First-principles data

formula  symmetry  case  method  remark  result
AgIn3As2Te2  P-4m2  -  HSE06 hybrid DFT  -  computed E$_g$ 0.37 eV
B20 cobalt monosilicide  P2$_1$3  +2% uniaxial strain along [111]  DFT-LDA  -  volume 10.5 Å3/atom
cubic ZrIrAs  P-43m  -  optB88-vdW  doubtful: it includes the strain energy of another functional's geometry  relative energy E$_{rel}$ (reference: F-43m ordering) 358.8 meV per atom
orthorhombic MoIr$_2$Co  Amm2  -  r2SCAN meta-GGA  -  net magnetic moment μ 0.33 μB/atom
tetragonal CrHg$_3$  I4/mmm  -  PET-OMat-S (machine-learned potential)  not the ground state  volume 21.8 Å3/atom
rhombohedral In$_4$Al$_3$P$_2$As$_5$  R3m  -  HSE06 hybrid DFT  doubtful: it includes the strain energy of another functional's geometry  ΔE$_f$ -0.45 eV per atom
monoclinic HfPtTe$_4$  P2/m  -  LDA (VWN)  -  average DOS within approximately ±0.2 eV of the Fermi level 0.425 states/eV per atom
tetragonal Zn$_3$HfSnO$_7$  I4mm  -  GGA-PBEsol  -  ΔE$_f$ -1.53 eV per atom
monoclinic VMo$_2$NbSe$_8$  P2/m  -  PET-OMAD-S (machine-learned potential)  -  bulk modulus B 89 GPa
tetragonal Ti$_2$Rh$_2$Co$_2$ZnAl  P-4m2  -  GGA-PBEsol  without LO-TO splitting  highest-frequency Γ mode without LO–TO splitting 361 1/cm
CdGeTeO6  P-31m  -1.5% biaxial strain in the (0001) plane  r²SCAN+D3(BJ)  -  strain energy 6.784 meV per atom; avg. in-plane stress (+ = tension) -5.693 GPa
orthorhombic PbHg$_3$S$_2$Se$_2$  Pmm2  Aem2 order  rev-vdW-DF2  doubtful: it includes the strain energy of another functional's geometry  relative energy E$_{rel}$ (reference: Fmm2 ordering) -2.096 meV per atom
tetragonal Sc$_5$Mn$_4$Pd  P4/mmm  -  GGA-PBEsol  -  average DOS within approximately ±0.2 eV of the Fermi level 1.259 states/eV per atom; spin polarization around the Fermi energy -71.60 %; highest spin moment of any atom 2.286 μB
SnMoSSe3  Pm  -  rVV10  -  ΔE$_f$ -0.36 eV per atom
Ti4CoGa3  P4/mmm  -  PET-OMat-S (machine-learned potential)  -  elastic stiffness c44 69.79 GPa; isotropic Poisson ratio (VRH) 0.320; longitudinal wave speed c$_L$ in a polycrystal 5.421 km/s; transverse acoustic velocity v$_T$ in polycrystalline form 2.791 km/s; Debye temperature from elastic wave velocities 376.3 K
Pb3Sn3Se5Te  C2/m  -  vdW-DF3-opt2  doubtful: it includes the strain energy of another functional's geometry  ΔE$_f$ -0.47 eV per atom